Computed values

Calculations on Au<sub>2</sub>Ag<sub>5</sub> (space group C2/m) (+2% biaxial (100) strain at constant perpendicular cell length) with SCAN+rVV10 yield a computed VBM–CBM gap of 0.00 eV. With HSE06, we obtain for Zn<sub>3</sub>MgCdO<sub>5</sub> (space group P1) (uniaxial strain ∥ [010]: +1.2%) a computed VBM–CBM gap of 2.44 eV. Calculations on C<sub>3</sub>H<sub>5</sub>I<sub>5</sub>NNb (space group Pna2<sub>1</sub>) with rVV10 yield a computed VBM–CBM gap of 0.83 eV. Calculations on B4 ZnO ((10-10) in-plane biaxial strain of +1.2%) with HSE06 yield a computed VBM–CBM gap of 2.40 eV. As measured, unstrained ZnO (wurtzite, P63mc) has a band gap of 3.2 eV.